Sc2ZrN3 in Immm (-1% uniaxial strain along [010]) was studied in HSE06, where its electronic density of states near the Fermi level (within about 0.2 eV) equals 0.157 states/eV per atom, its strain energy E<sub>s</sub> equals 1.664 meV atom⁻¹ and its tension-positive uniaxial stress equals -4.714 GPa.
GaAl7N4P4 in R3m was studied in HSE06, where its volume equals 15 Å³ per atom.
ordered Mg<sub>0.75</sub>Zn<sub>0.25</sub>O in Pmm2 was studied in LDA, where its theoretical E<sub>g</sub>^dir equals 2.853 eV.
Within r2SCAN, AuNiRh<sub>4</sub> in P4/mmm (remark: without LO-TO splitting) is found to have a maximum zone-center phonon frequency (no LO-TO splitting) of 242 cm⁻¹.
Within MACE-MPA-0 (machine-learned potential), rhombohedral Au₃InSnBi in #146 is found to have a volume of 24 Å³ per atom.
MgSc<sub>2</sub>O<sub>4</sub> in R3m was studied in r2SCAN, where its volume equals 12 Å³ per atom.
Within PBEsol+DMFT, Al<sub>3</sub>Fe<sub>2</sub> in P-3m1 (same cell size and shape as Fe<sub>2</sub>Ga<sub>3</sub>) is found to have a largest long-lived d-shell local moment in the paramagnetic state of 0.992 μB, a maximum instantaneous local moment of a d shell of 1.927 μB and a QP mass enhancement of 2.276.
ZnLaSi in P4/nmm was studied in PBEsol, where its heat of formation equals -0.4 eV per atom.